First-principles data

Crystal  System  Functional  Remark  Result
the intermediate in the aqueous cleavage of the Si-O bond of Si(OH)2F-OSi(OH)3 (a cluster model of SiO2) by F⁻  1 further explicit water, etchant at 1 mol/L, associative path; at this point: adduct  ωB97M-V/SMD//B3LYP-D4  -  Wiberg index of the scissile Si–O bond to the leaving group 0.65; IAO partial charge of the central Si 1.95 e; q_IAO(leaving O) -1.03 e
gas-phase dissociation CoCp(CO)(N2)⁻ (in loosely held pieces) → Co(CO)(N2)⁻ + Cp  -  ωB97M-V//ωB97X-D3(BJ)  not checked against measurements; the double hybrid and the other functionals disagree; spin-contaminated  ΔE of dissociation at 0 K 3.29 eV